Relaxed structures from a DFT study of interstitial Mg in InAl3As4 (P-43m)

They can include metastable forms and reference structures, such as a clean host or a free molecule. Learned potentials proposed many of the starting structures, and made any amorphous part.

A periodic cell (Al18As24In6Mg, charge +2), relaxed in r2SCAN with forces of up to 0.15 eV/Å left:
49
Lattice="-5.7807 -5.7807 5.7807 -5.7807 5.7807 5.7807 -5.7807 0 -11.5614" pbc="T T T"
As -7.266 1.478 -7.29
Al -8.657 -2.762 -5.776
In -5.751 0.018 -5.758
Al -8.657 2.797 -5.771
As -7.249 -1.48 -4.256
As -10.052 1.483 -4.252
As -10.072 -4.244 -4.248
Al -5.765 -2.882 -2.877
Al -8.629 0.018 -2.88
Al -2.901 0.005 -2.884
Al -11.503 2.942 -2.921
Al -11.609 -2.839 -2.844
Al -5.713 2.858 -2.834
As -7.252 -4.253 -1.476
As -9.991 -1.538 -1.537
As -4.276 -1.489 -1.5
As -13.023 1.527 -1.508
As -7.272 1.525 -1.494
As -10.048 4.268 -1.466
Al -8.633 -2.882 0.027
Mg -14.444 0.014 0.019
In -11.369 0 0.005
In -5.768 0.017 0.008
In -0.147 0.005 0.007
Al -8.634 2.901 0.021
As -10.034 -4.257 1.505
As -13.025 -1.509 1.529
As -7.264 -1.486 1.512
As -1.542 -1.529 1.543
As -10.004 1.54 1.546
As -4.266 1.526 1.512
As -7.282 4.306 1.516
Al -5.78 -2.882 2.887
Al -8.635 0.004 2.903
Al -2.908 0.017 2.894
Al -5.827 2.86 2.852
Al -14.438 0.015 3.013
As -7.311 -4.243 4.255
As -10.038 -1.477 4.281
As -4.289 -1.485 4.265
As -7.282 1.521 4.295
As -4.285 4.267 4.265
Al -8.686 -2.88 5.777
In -11.546 -0.005 5.791
In -5.775 0.018 5.775
Al -8.685 2.899 5.769
As -7.27 -1.508 7.259
As -10.063 1.528 7.277
Al -8.659 0.015 8.57

A periodic cell (Al18As24In6Mg), relaxed in r2SCAN:
49
Lattice="-5.7807 -5.7807 5.7807 -5.7807 5.7807 5.7807 -5.7807 0 -11.5614" pbc="T T T"
As -7.297 -1.49 -10
As -7.305 1.516 -7.26
Al -8.838 -2.762 -5.865
In -5.785 0.036 -5.774
Al -8.674 2.909 -5.744
As -10.063 -4.312 -4.297
As -7.265 -1.533 -4.297
As -13.083 -1.461 -4.249
As -10.075 1.515 -4.244
Al -11.604 -2.953 -2.939
Al -8.639 0.012 -2.927
Al -2.869 0.057 -2.855
Al -5.816 2.912 -2.891
Al -11.612 2.844 -2.84
Al -5.694 -2.77 -2.734
As -9.884 -1.743 -1.689
As -7.249 -4.317 -1.502
As -7.331 1.526 -1.492
As -4.232 -1.37 -1.395
As -13.145 1.509 -1.424
As -10.126 4.184 -1.428
In -11.259 -0.121 -0.31
Al -8.629 -2.96 0.023
In -5.816 0.079 0.054
Al -8.71 2.854 0.062
Mg -12.929 1.354 1.357
As -10.073 -4.266 1.526
As -7.324 -1.467 1.505
As -13.031 -1.422 1.466
As -4.293 1.573 1.521
As -7.327 4.296 1.529
As -10.139 1.507 1.571
Al -5.816 -2.839 2.884
Al -8.71 0 2.934
Al -2.914 0.058 2.874
Al -5.82 2.923 2.909
Al -14.572 -0.075 3.015
As -4.383 -1.363 4.222
As -7.266 -4.235 4.308
As -10.064 -1.521 4.292
As -7.354 1.56 4.286
As -4.3 4.255 4.292
Al -8.671 -2.852 5.801
In -11.541 -0.037 5.816
In -5.855 0.081 5.8
Al -8.688 2.941 5.836
In -5.805 5.741 5.773
As -10.081 1.53 7.314
Al -8.729 0 8.707

A periodic cell (Al18As24In6Mg, charge +1, atomic moments summing to 0.2 μB), relaxed in r2SCAN with forces of up to 0.10 eV/Å left:
49
Lattice="-5.7807 -5.7807 5.7807 -5.7807 5.7807 5.7807 -5.7807 0 -11.5614" pbc="T T T"
As -7.274 1.48 -7.302
Al -8.669 -2.772 -5.785
In -5.773 -0.007 -5.779
Al -8.667 2.806 -5.784
As -10.091 -4.244 -4.266
As -7.263 -1.493 -4.257
As -10.065 1.477 -4.27
Al -11.623 -2.816 -2.855
Al -8.659 -0.003 -2.896
Al -2.895 0.003 -2.897
Al -11.495 2.959 -2.933
Al -5.708 2.822 -2.84
As -7.268 -4.259 -1.499
As -10.008 -1.545 -1.531
As -4.277 -1.489 -1.509
As -13.027 1.534 -1.523
As -7.291 1.506 -1.511
As -10.038 4.267 -1.477
Al -8.641 -2.901 0.019
Mg -14.448 -0.009 -0.002
In -11.404 -0.016 0.003
In -5.78 0.016 -0.004
In -0.149 -0.02 -0.006
Al -8.636 2.883 0.013
As -10.04 -4.286 1.487
As -13.027 -1.533 1.532
As -7.282 -1.488 1.5
As -10.026 1.536 1.532
As -4.272 1.504 1.506
As -7.284 4.289 1.501
Al -5.848 2.825 2.833
Al -5.798 -2.888 2.871
Al -8.661 0.006 2.891
Al -2.902 -0.003 2.891
Al -11.547 2.894 2.903
Al -14.451 0.002 2.969
As -7.315 -4.248 4.249
As -4.298 -1.495 4.25
As -4.308 4.248 4.245
As -10.054 -1.489 4.272
As -7.3 1.5 4.288
Al -8.708 -2.898 5.762
In -11.56 0.004 5.778
In -5.788 -0.008 5.768
Al -8.701 2.882 5.758
As -7.304 -1.513 7.251
As -10.074 1.522 7.277
As -7.331 4.236 7.309
Al -8.67 0.002 8.584

A periodic cell (Al18As24In6Mg, charge +2), relaxed in r2SCAN with forces of up to 0.12 eV/Å left:
49
Lattice="-5.7807 -5.7807 5.7807 -5.7807 5.7807 5.7807 -5.7807 0 -11.5614" pbc="T T T"
As -7.328 1.494 -7.286
Al -8.683 -2.88 -5.888
In -5.702 0.083 -5.87
Al -8.693 2.89 -5.788
As -10.119 -4.333 -4.335
As -7.229 -1.45 -4.332
As -10.08 1.516 -4.298
Al -11.678 -2.882 -2.903
Mg -8.671 -2.895 -2.89
Al -2.88 -0.002 -2.881
Al -8.674 0.105 -2.89
Al -11.567 2.89 -2.908
Al -5.782 2.889 -2.874
As -10.117 -1.453 -1.451
As -4.248 -1.488 -1.479
As -13.064 1.497 -1.536
As -7.268 1.516 -1.482
As -10.064 4.235 -1.494
As -7.228 -4.334 -1.445
In -5.769 -0.001 0.007
Al -8.652 2.889 0.009
Al -8.665 -2.879 0.108
In -11.642 0.085 0.084
As -10.064 -4.286 1.535
As -13.061 -1.541 1.493
As -7.265 -1.482 1.526
As -1.52 -1.513 1.519
As -10.02 1.494 1.507
As -4.281 1.508 1.497
As -7.295 4.267 1.523
Al -5.784 -2.896 2.889
Al -14.455 -0.101 2.89
Al -8.652 0.001 2.913
Al -2.913 0 2.867
Al -11.452 2.899 2.903
Al -5.783 2.87 2.889
As -7.294 -4.263 4.267
As -10.043 -1.516 4.259
As -4.298 -1.486 4.251
As -7.284 1.509 4.283
As -4.267 4.263 4.255
In -5.873 5.683 5.685
Al -8.681 -2.903 5.778
In -5.792 -0.002 5.768
Al -8.664 2.878 5.784
In -11.467 -0.096 5.872
As -7.314 -1.485 7.256
As -10.05 1.519 7.297
Al -8.684 -0.003 8.663

A periodic cell (Al18As24In6Mg, charge +1, atomic moments summing to 0.3 μB), relaxed in r2SCAN:
49
Lattice="-5.7807 -5.7807 5.7807 -5.7807 5.7807 5.7807 -5.7807 0 -11.5614" pbc="T T T"
As -7.296 -1.49 -10.01
As -7.299 1.524 -7.263
Al -8.825 -2.761 -5.872
In -5.79 0.038 -5.771
Al -8.69 2.914 -5.763
As -10.062 -4.3 -4.295
As -13.08 -1.471 -4.256
As -7.275 -1.522 -4.288
As -10.076 1.52 -4.259
Al -11.599 -2.925 -2.929
Al -8.646 0.032 -2.923
Al -2.871 0.055 -2.869
Al -11.604 2.864 -2.861
Al -5.687 -2.766 -2.743
As -9.922 -1.659 -1.647
As -7.258 -4.304 -1.5
As -7.314 1.525 -1.494
As -4.223 -1.395 -1.41
As -13.106 1.494 -1.434
As -10.131 4.198 -1.424
In -11.353 -0.173 -0.214
Al -8.64 -2.93 0.024
In -5.807 0.062 0.043
Al -8.691 2.871 0.05
Mg -12.96 1.39 1.392
As -10.073 -4.26 1.52
As -7.316 -1.473 1.502
As -13.063 -1.44 1.5
As -10.127 1.493 1.535
As -4.291 1.558 1.519
As -7.319 4.294 1.526
Al -11.58 -2.867 2.906
Al -5.818 -2.861 2.882
Al -8.703 -0.004 2.924
Al -2.903 0.056 2.877
Al -5.814 2.909 2.904
Al -14.584 -0.078 3.025
As -4.367 -1.39 4.216
As -7.274 -4.242 4.307
As -10.06 -1.514 4.292
As -7.34 1.542 4.28
As -4.3 4.262 4.283
Al -8.674 -2.864 5.801
In -11.539 -0.033 5.813
In -5.842 0.061 5.795
Al -8.677 2.915 5.83
In -5.805 5.745 5.769
As -10.076 1.524 7.312
Al -8.717 -0.004 8.7

A periodic cell (Al18As24In6Mg), relaxed in r2SCAN with forces of up to 0.10 eV/Å left:
49
Lattice="-5.7807 -5.7807 5.7807 -5.7807 5.7807 5.7807 -5.7807 0 -11.5614" pbc="T T T"
As -7.445 1.702 -7.425
Mg -6.096 0.211 -6.05
Al -8.731 -2.858 -5.813
Al -8.756 2.985 -5.816
In -4.486 -1.261 -4.509
As -10.115 -4.217 -4.292
As -7.363 -1.455 -4.349
As -10.111 1.565 -4.322
Al -11.622 -2.796 -2.954
Al -8.736 0.026 -2.967
Al -11.616 2.92 -2.916
Al -5.904 -2.93 -2.842
Al -2.855 0.156 -2.826
As -10.097 -1.455 -1.557
As -7.27 1.471 -1.61
As -10.124 4.322 -1.569
As -7.377 -4.29 -1.473
As -4.299 -1.475 -1.473
As -13.115 1.546 -1.521
Al -8.618 2.828 -0.133
Al -8.73 -2.822 -0.024
In -11.621 0.001 -0.042
In -5.817 0.027 -0.016
As -10.139 -4.193 1.43
As -4.343 1.571 1.449
As -7.317 -1.468 1.474
As -13.138 -1.449 1.485
As -1.553 -1.443 1.503
As -10.096 1.473 1.469
As -7.278 4.324 1.483
Al -11.6 -2.823 2.838
Al -2.956 0.094 2.838
Al -5.794 -2.809 2.868
Al -14.525 0.038 2.862
Al -8.698 0.015 2.87
Al -5.807 2.935 2.883
As -10.107 -1.458 4.247
As -4.295 -1.431 4.242
As -7.333 1.559 4.241
As -7.285 -4.138 4.314
In -5.818 0.067 5.724
In -5.84 -5.717 5.785
Al -8.726 -2.792 5.781
In -11.566 0.045 5.773
Al -8.686 2.927 5.789
As -7.331 -1.393 7.24
As -10.094 1.566 7.276
Al -8.719 0.063 8.658
As -10.135 -1.411 10.038

A periodic cell (Al18As24In6Mg, charge +1, atomic moments summing to 0.3 μB), relaxed in r2SCAN:
49
Lattice="-5.7807 -5.7807 5.7807 -5.7807 5.7807 5.7807 -5.7807 0 -11.5614" pbc="T T T"
Al -8.641 0.058 -8.669
As -9.971 -1.49 -7.287
As -7.216 1.523 -7.279
Al -8.6 -2.91 -5.808
In -11.529 -0.033 -5.796
In -5.714 0.034 -5.781
Al -8.648 2.851 -5.782
As -9.979 -4.258 -4.268
As -7.155 -1.581 -4.341
As -13.009 -1.511 -4.273
As -10.032 1.479 -4.262
Al -8.483 -0.074 -3.01
Al -11.611 3.015 -3.021
Al -11.491 -2.868 -2.887
Al -14.366 -0.002 -2.903
Al -2.828 0.061 -2.857
As -7.214 -4.261 -1.499
As -15.752 -1.476 -1.483
As -4.212 -1.493 -1.535
As -9.998 -1.443 -1.488
As -12.944 1.494 -1.511
As -7.229 1.482 -1.464
As -10.01 4.255 -1.48
Mg -10.1 1.407 -1.384
Al -8.6 -2.868 0.004
In -5.701 -0.036 0.028
In -17.262 0.059 -0.029
Al -8.464 3.02 0.119
In -11.703 -0.182 0.216
As -1.511 -1.388 1.43
As -9.998 -4.256 1.502
As -7.21 -1.513 1.517
As -9.969 1.493 1.452
As -4.238 1.541 1.496
As -7.142 4.395 1.589
As -13.143 -1.652 1.662
Al -5.698 -2.872 2.896
Al -14.423 0.034 2.941
Al -8.577 -0.001 2.882
Al -11.47 2.863 2.88
Al -5.694 2.921 2.922
Al -11.475 -2.923 2.95
As -7.219 -4.222 4.284
As -9.99 -1.473 4.278
As -7.216 1.525 4.273
Al -8.617 -2.864 5.785
In -11.448 0.059 5.784
Al -8.616 2.915 5.754
As -9.951 1.541 7.302

A periodic cell (Al18As24In6Mg), relaxed in r2SCAN with forces of up to 0.11 eV/Å left:
49
Lattice="-5.7807 -5.7807 5.7807 -5.7807 5.7807 5.7807 -5.7807 0 -11.5614" pbc="T T T"
Al -8.666 -0.034 -8.632
As -10.047 -1.548 -7.265
As -7.282 1.483 -7.252
As -10.056 4.255 -7.265
In -5.809 -0.076 -5.802
Al -8.661 2.895 -5.768
In -11.56 5.744 -5.768
Al -8.692 -2.934 -5.749
As -10.073 -4.315 -4.256
As -4.341 1.388 -4.258
As -10.112 1.514 -4.335
As -7.295 -1.552 -4.241
As -13.007 -1.472 -4.218
Al -8.795 -0.001 -2.984
Al -11.548 -2.928 -2.865
Al -2.893 -0.053 -2.866
Al -14.454 -0.021 -2.852
Al -5.788 2.836 -2.863
Al -11.584 2.876 -2.896
As -7.304 -4.28 -1.464
As -4.294 -1.691 -1.534
As -10.018 -1.567 -1.478
As -7.415 1.438 -1.542
As -13.072 1.496 -1.488
As -10.053 4.231 -1.508
Mg -6.821 -1.107 -0.934
In -4.747 0.981 -0.858
In -11.584 -0.063 -0.047
Al -8.683 2.845 0.017
Al -8.741 -3.004 0.153
As -10.045 1.392 1.444
As -7.266 -1.552 1.507
As -13.056 -1.518 1.528
As -7.285 4.242 1.495
As -4.261 1.504 1.655
Al -11.527 2.719 2.808
Al -5.785 -2.928 2.897
Al -8.655 -0.055 2.871
Al -14.464 -0.016 2.904
Al -5.8 2.875 2.914
As -7.273 -4.294 4.316
As -10.036 -1.519 4.302
As -7.313 1.477 4.264
In -5.794 -0.021 5.733
In -11.547 -0.019 5.782
Al -8.691 2.804 5.824
Al -8.624 -2.874 5.901
As -10.067 1.451 7.327
As -7.308 4.254 7.287

A periodic cell (Al36As48In12Mg, charge +2), relaxed in r2SCAN:
97
Lattice="5.7807 11.5614 5.7807 5.7807 5.7807 -11.5614 -5.7807 11.5614 -5.7807" pbc="T T T"
As 1.499 18.86 -15.817
Al 0.002 14.44 -14.443
Al 2.893 17.329 -14.317
As 4.262 24.626 -13.061
As 1.484 15.816 -13.029
As 4.285 18.865 -13.045
In 0.004 11.578 -11.581
In 5.78 11.592 -11.554
In 5.767 23.107 -11.565
Al 2.903 14.444 -11.544
In 5.78 17.339 -11.539
In -0.003 17.353 -11.537
Al 2.882 20.231 -11.539
As 4.28 10.058 -10.075
As 1.514 13.055 -10.053
As -1.506 15.828 -10.054
As 7.284 18.85 -10.051
As 4.273 21.613 -10.053
As 4.276 15.83 -10.05
As 1.51 18.841 -10.042
As 7.275 24.597 -10.034
Al 2.91 11.558 -8.677
Al 8.66 11.562 -8.667
Al 5.782 14.448 -8.667
Al 0.058 14.496 -8.707
Al 2.895 17.332 -8.669
Al 8.646 17.324 -8.681
Al 0.004 20.229 -8.67
Al 5.774 20.226 -8.67
Al 2.887 23.111 -8.674
Al 8.678 23.093 -8.662
Al 5.736 8.715 -8.623
As 4.27 7.274 -7.288
As 1.542 10.017 -7.314
As 7.291 10.05 -7.28
As -1.498 13.083 -7.304
As 4.274 13.065 -7.294
As 1.51 15.841 -7.265
As 7.278 15.834 -7.281
As 4.267 18.846 -7.293
As 10.012 18.88 -7.324
As 1.504 21.614 -7.288
As 7.276 21.614 -7.285
As 4.265 24.631 -7.298
In 0.006 5.767 -5.776
Al 2.911 8.658 -5.766
Mg -2.889 11.561 -5.776
In 0.172 11.568 -5.784
In 5.779 11.565 -5.783
Al 8.645 14.437 -5.782
Al 2.916 14.455 -5.783
Al -2.889 14.583 -5.778
In 0.004 17.373 -5.79
In 5.777 17.35 -5.786
In 11.391 17.352 -5.781
Al 2.884 20.222 -5.797
Al 8.649 20.24 -5.774
Al 2.897 26.016 -5.793
As 1.515 7.275 -4.278
As -1.478 10.04 -4.263
As 4.287 10.051 -4.28
As 7.285 13.057 -4.27
As 4.287 15.836 -4.28
As -1.48 15.865 -4.262
As 7.291 18.845 -4.271
As 1.517 18.852 -4.265
As 4.296 21.6 -4.308
As 1.546 13.093 -4.239
As 10.026 15.804 -4.249
Al 2.89 23.112 -3.019
Al 2.905 5.781 -2.887
Al 2.915 11.543 -2.88
Al 5.781 14.444 -2.894
Al 0.002 14.455 -2.88
Al 2.885 17.313 -2.899
Al 8.652 17.335 -2.878
Al -0.055 20.184 -2.936
Al 5.781 20.22 -2.899
Al 0.06 8.624 -2.84
As 1.482 4.303 -1.518
As -1.517 7.29 -1.517
As 4.267 7.298 -1.512
As 1.507 10.069 -1.493
As 4.269 13.074 -1.513
As 1.504 15.831 -1.498
As 7.28 15.829 -1.503
As 4.284 18.821 -1.528
As 1.486 21.602 -1.513
Al 2.891 8.666 0.003
In 5.774 11.559 -0.025
Al 2.889 14.441 0.003
Al 2.892 20.1 0.005
As 1.512 7.293 1.512
As 4.275 10.068 1.496
As 7.274 13.08 1.482
As 4.278 15.831 1.501
Al 5.782 14.454 2.882

A periodic cell (Al36As48In12Mg), relaxed in r2SCAN:
97
Lattice="5.7807 11.5614 5.7807 5.7807 5.7807 -11.5614 -5.7807 11.5614 -5.7807" pbc="T T T"
Al 0.012 14.449 -14.453
As 1.512 15.843 -13.08
Mg 5.528 17.542 -11.8
Al 2.881 14.445 -11.566
In 0.009 17.353 -11.579
Al 2.863 20.261 -11.584
Al 2.873 8.697 -11.544
As 4.262 10.069 -10.052
As 1.498 13.061 -10.064
As -1.491 15.828 -10.092
As 4.25 15.853 -10.091
As 1.529 18.847 -10.074
As 4.277 21.613 -10.076
Al 5.77 8.677 -8.679
Al 2.853 11.541 -8.672
Al -0.001 14.448 -8.684
Al 2.888 17.326 -8.68
Al 0.032 20.24 -8.716
Al 5.78 20.229 -8.684
Al 2.9 23.106 -8.684
Al 5.702 14.361 -8.59
As 4.266 7.291 -7.3
As 1.481 10.049 -7.28
As 7.251 10.079 -7.288
As -1.512 13.069 -7.304
As 1.504 15.829 -7.295
As 4.27 18.844 -7.302
As 1.515 21.611 -7.301
As 7.274 21.617 -7.292
As 4.27 24.627 -7.308
As 4.194 13.023 -7.235
As 7.291 15.832 -7.217
Al -2.885 8.669 -5.776
Al 2.885 8.668 -5.788
In -5.777 11.562 -5.785
In -0.009 11.571 -5.78
In 5.775 11.566 -5.765
Al -2.89 14.456 -5.799
Al 2.858 14.459 -5.76
In 0.027 17.344 -5.795
In 5.765 17.357 -5.758
Al 2.895 20.226 -5.789
In 5.772 23.124 -5.789
Al 2.896 26.009 -5.801
Al 8.688 14.434 -5.748
As 1.504 7.28 -4.29
As -1.511 10.063 -4.278
As 4.276 10.05 -4.285
As -4.295 13.086 -4.302
As 1.499 13.066 -4.264
As 7.288 13.058 -4.263
As 4.271 15.83 -4.276
As 10.074 15.839 -4.275
As -1.497 15.858 -4.32
As 1.527 18.837 -4.28
As 7.287 18.855 -4.268
As 4.273 21.615 -4.286
Al 0.025 2.917 -2.916
Al 2.896 5.758 -2.94
Al 0.001 8.664 -2.906
Al 2.889 11.547 -2.901
Al -2.922 11.58 -2.929
Al 5.778 14.445 -2.892
Al -0.01 14.48 -2.928
Al -2.878 17.307 -2.888
Al 2.888 17.324 -2.888
Al 8.672 17.335 -2.897
Al 0.04 20.213 -2.882
Al 5.769 20.23 -2.891
Al 2.89 23.114 -2.898
As 4.34 7.237 -1.602
As -1.632 13.201 -1.644
As 1.519 4.288 -1.527
As -1.516 7.288 -1.523
As 1.48 10.072 -1.538
As 4.266 13.063 -1.516
As 1.494 15.835 -1.512
As 7.284 15.834 -1.517
As 4.262 18.848 -1.518
As -1.512 18.853 -1.52
As 1.513 21.618 -1.497
Al 2.986 8.569 -0.096
In -0.018 5.761 -0.027
In 5.812 11.576 -0.025
Al 2.885 14.451 -0.007
In 0.001 17.348 -0.006
In 5.78 17.343 -0.017
In 1.329 10.249 1.302
As 1.512 7.218 1.501
As 4.354 10.05 1.499
As 1.476 13.089 1.468
As 7.301 13.074 1.498
As 4.277 15.838 1.486
As 1.511 18.845 1.504
Al 2.889 17.328 2.883
Al 2.979 11.644 2.975
As 4.323 13.146 4.314

A periodic cell (Al36As48In12Mg, charge +1, atomic moments summing to 0.2 μB), relaxed in r2SCAN:
97
Lattice="5.7807 11.5614 5.7807 5.7807 5.7807 -11.5614 -5.7807 11.5614 -5.7807" pbc="T T T"
As 1.473 18.879 -15.795
Al 0.004 14.448 -14.441
Al 2.875 17.343 -14.328
As 4.281 18.869 -13.05
As 4.257 24.623 -13.066
As 1.487 15.826 -13.033
Al 2.874 8.681 -11.553
In 0.016 11.578 -11.579
Al 2.914 14.444 -11.561
Al -2.881 14.457 -11.566
In 5.767 23.111 -11.564
In -0.01 17.344 -11.532
In 5.779 17.343 -11.547
Al 2.877 20.236 -11.547
As 4.277 10.062 -10.07
As 1.542 13.064 -10.078
As 4.274 15.839 -10.054
As 7.287 18.851 -10.053
As 4.27 21.616 -10.052
As -1.508 15.827 -10.042
As 1.506 18.85 -10.047
As 7.274 24.606 -10.038
Al 2.916 11.566 -8.687
Al 8.651 11.557 -8.675
Al 0.091 14.482 -8.728
Al 5.781 14.455 -8.673
Al 2.897 17.346 -8.673
Al 8.653 17.331 -8.676
Al 0.003 20.235 -8.671
Al 5.78 20.232 -8.672
Al 2.89 23.118 -8.67
Al 5.707 8.696 -8.604
As 4.248 7.272 -7.264
As 1.556 10.026 -7.325
As 7.281 10.053 -7.283
As -1.469 13.101 -7.331
As 4.275 13.073 -7.296
As 7.28 15.839 -7.282
As 1.524 15.851 -7.278
As 4.273 18.858 -7.293
As 10.021 18.88 -7.315
As 1.506 21.619 -7.286
As 7.285 21.618 -7.291
As 4.27 24.636 -7.293
In 0.008 5.769 -5.771
Al 2.9 8.655 -5.76
Mg -2.888 11.594 -5.781
In 0.168 11.568 -5.805
In 5.776 11.565 -5.786
Al 8.645 14.437 -5.78
Al -2.893 14.527 -5.783
Al 2.913 14.462 -5.786
In 0 17.356 -5.795
In 5.778 17.355 -5.785
In 11.4 17.352 -5.76
Al 2.886 20.227 -5.791
As 1.514 7.281 -4.272
As -1.492 10.06 -4.26
As 4.281 10.057 -4.279
As 7.282 13.059 -4.269
As 4.288 15.842 -4.278
As -1.494 15.855 -4.27
As 1.514 18.848 -4.269
As 7.29 18.849 -4.27
As 4.298 21.61 -4.306
As 1.541 13.098 -4.25
As 10.013 15.807 -4.239
Al 2.903 23.124 -3.004
Al 0.007 2.895 -2.893
Al 2.904 5.779 -2.884
Al 0.051 8.628 -2.854
Al 2.91 11.553 -2.885
Al 5.781 14.446 -2.89
Al -0.002 14.458 -2.887
Al 2.889 17.323 -2.895
Al 8.646 17.339 -2.869
Al -0.046 20.189 -2.926
Al 5.784 20.228 -2.897
As 1.496 4.293 -1.517
As -1.509 7.296 -1.526
As 4.271 7.301 -1.511
As 1.507 10.074 -1.5
As 4.27 13.075 -1.507
As 1.504 15.837 -1.501
As 7.279 15.828 -1.5
As 4.287 18.831 -1.521
As 1.493 21.616 -1.515
In 0 5.796 -0.001
Al 2.888 8.669 0
In 5.779 11.562 -0.015
Al 2.89 14.446 0.004
Al 2.892 20.118 0.006
As 1.505 7.296 1.506
As 4.275 10.068 1.499
As 7.279 13.081 1.488
As 4.276 15.834 1.505
Al 2.899 17.323 2.897

A periodic cell (Al18As24In6Mg, charge +2), relaxed in r2SCAN with forces of up to 0.11 eV/Å left:
49
Lattice="-5.7807 -5.7807 5.7807 -5.7807 5.7807 5.7807 -5.7807 0 -11.5614" pbc="T T T"
As -7.258 1.409 -7.345
As -10.111 4.237 -7.227
Al -8.591 2.738 -5.874
In -5.816 -0.05 -5.758
Al -8.721 -2.914 -5.744
As -10.099 -4.364 -4.263
As -7.332 -1.533 -4.256
As -10.101 1.491 -4.274
As -13.052 4.247 -4.272
Mg -10.182 4.355 -4.338
Al -11.587 -2.91 -2.897
Al -5.783 -2.88 -2.88
Al -8.692 -0.014 -2.862
Al -2.968 -0.031 -2.921
Al -5.828 2.845 -2.857
Al -11.702 2.73 -2.757
As -10.092 -1.531 -1.512
As -4.289 -1.513 -1.477
As -7.317 1.472 -1.486
As -10.081 4.244 -1.513
As -7.243 -4.216 -1.409
As -13.167 1.406 -1.413
Al -8.721 -2.878 0.035
In -11.562 -0.042 0.027
In -5.808 -0.016 0.009
Al -8.677 2.847 0.015
As -10.122 -4.289 1.49
As -13.12 -1.534 1.518
As -7.325 -1.492 1.506
As -10.094 1.495 1.512
As -4.309 1.487 1.521
As -7.318 4.259 1.52
Al -5.801 -2.863 2.861
Al -8.717 -0.016 2.896
Al -2.941 -0.043 2.884
Al -5.84 2.841 2.911
Al -14.34 0.083 3.043
As -7.435 -4.178 4.173
As -10.121 -1.505 4.271
As -4.304 -1.533 4.3
As -7.338 1.471 4.283
In -5.999 -5.637 5.605
Al -8.759 -2.866 5.802
In -11.569 -0.027 5.829
In -5.841 -0.024 5.765
Al -8.693 2.849 5.783
As -7.32 -1.529 7.296
As -10.072 1.491 7.32
Al -8.719 -0.048 8.685

A periodic cell (Al18As24In6Mg, charge +2), relaxed in r2SCAN with forces of up to 0.11 eV/Å left:
49
Lattice="-5.7807 -5.7807 5.7807 -5.7807 5.7807 5.7807 -5.7807 0 -11.5614" pbc="T T T"
Al -8.549 -0.121 -8.772
As -10.058 -1.473 -7.26
Mg -10.143 1.407 -7.179
As -7.297 1.46 -7.233
As -10.071 4.237 -7.246
In -11.562 -5.766 -5.762
Al -8.654 -2.883 -5.745
In -5.766 -0.061 -5.728
In -11.728 -0.196 -5.586
Al -8.533 3.002 -5.638
As -10.058 -4.28 -4.261
As -10.045 1.47 -4.304
As -12.999 4.192 -4.324
As -7.274 -1.536 -4.239
As -13.178 -1.622 -4.131
Al -8.644 -0.03 -2.877
Al -2.922 0.027 -2.863
Al -11.543 2.854 -2.867
Al -11.541 -2.928 -2.831
Al -14.477 0.017 -2.834
Al -5.756 2.874 -2.839
As -7.287 -4.26 -1.48
As -10.058 -1.507 -1.487
As -4.261 -1.515 -1.484
As -13.066 1.497 -1.473
As -7.285 1.494 -1.487
As -10.062 4.263 -1.51
Al -8.681 -2.9 0.018
In -5.821 -0.061 0.005
In -11.518 0.024 0.019
Al -8.692 2.869 -0.007
As -7.36 4.349 1.45
As -10.076 -4.272 1.515
As -7.302 -1.533 1.524
As -10.029 1.507 1.544
As -4.314 1.457 1.543
As -12.99 -1.431 1.602
Al -5.907 3.004 2.783
Al -5.794 -2.884 2.901
Al -14.458 0.027 2.937
Al -8.658 -0.03 2.898
Al -11.549 2.875 2.92
As -7.286 -4.279 4.302
As -10.04 -1.508 4.32
As -7.237 1.472 4.299
Al -8.703 -2.931 5.8
In -11.55 0.025 5.774
Al -8.682 2.86 5.783
As -10.058 1.499 7.318

A periodic cell (Al18As24In6Mg), relaxed in r2SCAN with forces of up to 0.13 eV/Å left:
49
Lattice="-5.7807 -5.7807 5.7807 -5.7807 5.7807 5.7807 -5.7807 0 -11.5614" pbc="T T T"
As -7.305 1.366 -7.301
In -5.786 -0.081 -5.804
Al -8.71 -2.891 -5.726
Mg -9.718 3.593 -4.818
As -10.055 -4.341 -4.27
As -4.293 1.427 -4.283
As -13.014 4.187 -4.29
As -7.286 -1.541 -4.245
As -10.229 1.272 -4.091
Al -11.587 -2.984 -2.888
Al -14.399 -0.088 -2.867
Al -2.903 -0.064 -2.91
Al -5.798 2.807 -2.897
Al -8.681 -0.087 -2.822
Al -11.668 2.732 -2.757
As -10.043 4.213 -1.555
As -7.254 -4.289 -1.453
As -10.041 -1.619 -1.469
As -4.266 -1.541 -1.495
As -7.291 1.453 -1.489
As -13.159 1.453 -1.384
Al -13.434 -2.01 -1.04
In -11.468 0.015 -0.007
In -5.785 -0.046 0
Al -8.649 2.871 -0.011
Al -8.665 -2.95 0.052
As -13.022 -1.487 1.536
As -7.287 -1.537 1.515
As -4.277 1.436 1.5
As -10.019 1.515 1.524
As -7.266 4.241 1.494
Al -5.768 -2.931 2.869
Al -2.88 -0.095 2.868
Al -14.394 0.016 2.936
Al -8.679 -0.042 2.894
Al -5.82 2.792 2.87
Al -11.554 2.863 2.907
As -7.347 -4.275 4.22
As -10.094 -1.549 4.247
As -4.386 4.269 4.227
As -4.287 -1.56 4.276
As -7.306 1.443 4.283
In -5.877 -5.717 5.731
Al -8.73 -2.933 5.754
In -5.82 -0.083 5.767
In -11.52 -0.025 5.803
Al -8.668 2.841 5.775
As -7.312 -1.61 7.24
As -10.009 1.463 7.307
